| formula | system | method | length of the shortest bond between central Fe and ligand C [Å] | longest centre–ligand distance r_max(Fe–C) [Å] | Fe–P interatomic distance [Å] | minimum C-Fe-C angle [deg] | largest angle subtended at Fe by two C atoms [deg] | smallest angle subtended at iron by its carbon and phosphorus neighbours [deg] |
|---|---|---|---|---|---|---|---|---|
| gaseous Fe(CO)4(PMe3) | name: tetracarbonyl(trimethylphosphine)iron | ωB97X-D3(BJ) | 1.781 | 1.797 | 2.198 | 93 | 120 | 87 |